Calculated properties

Compound; Space group; System; measured; Functional; Result
AgAlSeTe; Cc; -2.4% biaxial strain in the (001) plane; -; DFT (PBE); mean atomic volume 28 Å3/atom
zinc silicon nitride; #166; shear strain of +3.6% between the [0001] and [11-20] directions; -; r2SCAN meta-GGA; "mean NN distance 1.971 angstrom; distance from silicon to the closest atom in its first coordination shell 1.914 angstrom; largest Si–ligand distance in the first coordination shell 1.916 angstrom"
cubic rubidium trifluorocadmate; -; shear strain of +1.5% between the [001] and [110] directions; -; DFT (PBEsol); "wavenumber of the lowest-lying optical phonon at the Brillouin zone centre (negative if imaginary) 51.21 cm⁻¹; mean high-frequency relative permittivity 2.455; directionally averaged long-wavelength refractive index 1.567"
alpha-lithium metagallate; #166; +2.4% strain along [11-20], no Poisson relaxation; -; DFT (PBEsol); "harmonic average of the effective mass of holes over crystal directions 1.563 m_0; elastic strain energy 4.681 meV/atom; tension-positive uniaxial stress 7.410 GPa"
trigonal trimagnesium dibismuthide; -; -; density 5.95 g/cm³, a = 4.666, c = 7.401 Å (D5_2 (La2O3 type)); DFT (PBE); "crystallographic density Dx 5.694 g/cm3; mean NN distance 2.993 angstrom; a 4.713 angstrom; length of lattice vector c 7.441 angstrom; mean radius of the first coordination shell around the magnesium site 3.058 angstrom"
ordered Mg0.5Zn0.5Br2; #65; -; -; DFT (PBE); effective mass of electrons 0.28 m_0
TaNbC; #156; -; -; DFT (PBE); average DOS within approximately ±0.4 eV of the Fermi level 0.375 states/eV per atom
YScInN3; #65; -; -; DFT (PBE); enthalpy of formation -1.1 eV per atom